First-principles data

TaRuCN [P4/mmm, No. 123], on the lattice of TaNbCN by r2SCAN+rVV10 -> electronic density of states near the Fermi level (within about 0.2 eV) 0.696 states/eV per atom, Fermi-surface average of v_F 3.642 10⁵ m/s
VGa2 [P6222, No. 180] by DFT-PBEsol -> electronic density of states near the Fermi level (within about 0.2 eV) 0.866 states/eV per atom